We ran rVV10 on SnGe2Te3 (P3m1) and found that its calculated max. energy gap near EF is 0.529 eV and its calculated energy of the lowest unoccupied state relative to the highest occupied state is 0.529 eV. When SrCaCu2F8 (#82) is calculated with HSE06 (remark: doubtful), the calculated max. energy gap near EF is 5.080 eV. We ran HSE06 on Ga2Al3P3Sb2 (#8) and found that its calculated max. energy gap near EF is 1.278 eV and its calculated energy of the lowest unoccupied state relative to the highest occupied state is 1.278 eV. When Zn2SiO4 (I-42d) is calculated with LC-ωPBE, the calculated max. energy gap near EF is 10.33 eV and the calculated energy of the lowest unoccupied state relative to the highest occupied state is 10.33 eV. As measured, Zn2SiO4 (willemite, R-3) has a band gap of 5.4 eV. When Ca substituting for Sc in ScAlO3 perovskite (Pnma) (1 in 8) is calculated with DD-r2SCANH (remark: doubtful: the moment doesn't fit the electron count, so bands are partly filled on this k-mesh), the calculated max. energy gap near EF is 6.484 eV, the calculated energy of the lowest unoccupied state relative to the highest occupied state is 0.000 eV, the total spin moment ms of the cell is 0.750 Bohr magnetons and the max. atomic spin moment ms is 0.123 Bohr magnetons. We ran MS-PBEl on a neutral Fr vacancy (VFr) in FrLiPo (#129) (24-atom host supercell) and found that its calculated max. energy gap near EF is 1.724 eV and its calculated energy of the lowest unoccupied state relative to the highest occupied state is 0.000 eV. When zinc-blende MgSe (F-43m) is calculated with HSE06, the calculated max. energy gap near EF is 3.686 eV and the calculated energy of the lowest unoccupied state relative to the highest occupied state is 3.686 eV. When MgSe (F-43m) is measured, the band gap is 4.05 eV (zinc blende, 300 K). When MgHgZn2Se4 (#121) is calculated with r2SCAN+D4, the calculated max. energy gap near EF is 1.483 eV and the calculated energy of the lowest unoccupied state relative to the highest occupied state is 1.483 eV. We ran HSE06 on a substitutional Cd impurity at the Zn site (CdZn) in stannite Cu2ZnSnS4 (1-in-4 replacement) and found that its calculated max. energy gap near EF is 1.193 eV and its calculated energy of the lowest unoccupied state relative to the highest occupied state is 1.193 eV. When LiNbF6 (#148) is calculated with PBE0@PBE, the calculated max. energy gap near EF is 8.867 eV and the calculated energy of the lowest unoccupied state relative to the highest occupied state is 8.867 eV. When Sc2VO5 (#82) is calculated with HSE06 (remark: doubtful), the calculated max. energy gap near EF is 1.881 eV. When a substitutional Cl impurity at the Se site (ClSe) in FrLiHgSe2 (#119) (1-in-10 replacement) is calculated with r2SCAN+D3(BJ)-ATM, the calculated max. energy gap near EF is 1.182 eV and the calculated energy of the lowest unoccupied state relative to the highest occupied state is 0.000 eV. We ran HSE06 on Mg2SiO4 (#141) and found that its calculated max. energy gap near EF is 6.998 eV and its calculated energy of the lowest unoccupied state relative to the highest occupied state is 6.998 eV. As measured, Mg2SiO4 (forsterite, Pnma) has a band gap of 7.8 eV. We ran HSE06 on a substitutional Br impurity at the O site (BrO) (site 1 of 3) in a sheet of AsO2 (1-in-16 replacement) and found that its calculated max. energy gap near EF is 2.295 eV, its calculated energy of the lowest unoccupied state relative to the highest occupied state is 1.668 eV, its total spin moment ms of the cell is 1 Bohr magnetons and its max. atomic spin moment ms is 0.407 Bohr magnetons. We ran DD-r2SCANH on a neutral Mn interstitial in CsLiMnTe2 (I-4m2) (45-atom cell) (remark: not the ground state) and found that its calculated max. energy gap near EF is 1.268 eV, its total spin moment ms of the cell is 48 Bohr magnetons and its max. atomic spin moment ms is 4.502 Bohr magnetons. We ran HISS on Se substituting for S (site 4 of 6) in a sheet of Sb3AsS6 (1 in 18) (remark: doubtful: it relaxed to a cell whose proportions differ from the given one's by over 8%) and found that its calculated max. energy gap near EF is 2.326 eV and its calculated energy of the lowest unoccupied state relative to the highest occupied state is 2.326 eV.